Calculations on NH3 adsorbed on Ru(0001) precovered with 1.3 dmpd per nm² (1.59 nm² cell, dmpd: 2,4-dimethylpentadienyl) with rev-vdW-DF2 yield a nearest surface Ru distance from adsorbate N of 2.21 angstrom and a maximum N–H bond distance in the adsorbate of 1.03 angstrom.